According to HSE06 (relaxed in HSE06), an O vacancy holding two H in amorphous InGaZnO₄ (cooled at 3 K/ps) (remark: a learned potential made the glass; not checked against measurements; the RPA puts such levels lower in energy) has a standard deviation over sites of the transition level (+2/0) of 0.18 eV and a standard deviation over sites of the transition level (+2/0, after any downhill hop at each charge) of 0.22 eV.